DFT results

At the PBEsol on HSE06 geometries level, the O_N-V_N associate in boron nitride in F-43m (charge +1, spin 1/2, about Cs symmetry, nucleus: N with 4 B at 1.54 to 1.56 Å, 2.54 Å from the atom with the most spin, mean of 2 alike) (remark: this charge is never the stable one) shows a ¹⁴N Fermi contact hyperfine constant of 11.7 MHz, a ¹⁴N anisotropic hyperfine constant b (A∥ = a + 2b) of 1.97 MHz and a spin density integrated over the atom's Voronoi cell of 0.033 electrons. According to r²SCAN on HSE06 geometries, the Ge_Al-Mg_Al associate in wurtzite aluminum nitride in P63mc (charge -1, spin 1/2, about C1 symmetry, nucleus: N with 3 Al at 1.87 to 1.89 Å and 1 Ge at 1.99 Å, 1.99 Å from the atom with the most spin) (remark: this charge is never the stable one; in a test radical the isotropic part was over 25% off the all-electron value) has a ¹⁴N Fermi contact hyperfine constant of 80.2 MHz and a ¹⁴N anisotropic hyperfine constant b (A∥ = a + 2b) of 6.49 MHz. According to PBEsol on HSE06 geometries, the Cd_Ga-Mg_Ga associate in hexagonal gallium nitride (charge -1, spin 1/2, about Cs symmetry, nucleus: N with 2 Ga at 1.91 Å, 1 Mg at 2.05 Å and 1 Cd at 2.25 Å, with the most spin) has a ¹⁴N Fermi contact hyperfine constant of 10.5 MHz, a ¹⁴N anisotropic hyperfine constant b (A∥ = a + 2b) of 18.4 MHz, a ¹⁴N nuclear quadrupole coupling constant of 2.72 MHz and a spin density integrated over the atom's Voronoi cell of 0.395 electrons. According to HSE06, the C_Si-Hf_Si associate in β-silicon nitride (charge -3, spin 1/2, about C1 symmetry, nucleus: N with 1 C at 1.42 Å and 2 Si at 1.70 to 1.72 Å, 1.42 Å from the atom with the most spin) has a ¹⁴N Fermi contact hyperfine constant of 4.78 MHz, a ¹⁴N anisotropic hyperfine constant b (A∥ = a + 2b) of 2.29 MHz, a ¹⁴N nuclear quadrupole coupling constant of -2.80 MHz, an EFG asymmetry parameter η of 0.55, a spin density integrated over the atom's Voronoi cell of 0.049 electrons and a spin-up minus spin-down s occupation in the atom's PAW sphere of 0.002 electrons. According to HSE06, N on O's site next to O on N's site in Si2N2O in Cmc21 (charge +1, spin 1/2, about C1 symmetry, nucleus: N with 2 Si at 1.66 to 1.70 Å, part of the defect and with the most spin) has a ¹⁴N Fermi contact hyperfine constant of 27.5 MHz, a ¹⁴N anisotropic hyperfine constant b (A∥ = a + 2b) of 37.5 MHz, a ¹⁴N nuclear quadrupole coupling constant of 5.37 MHz, an EFG asymmetry parameter η of 0.57, a spin density integrated over the atom's Voronoi cell of 0.813 electrons and a spin-up minus spin-down s occupation in the atom's PAW sphere of 0.020 electrons.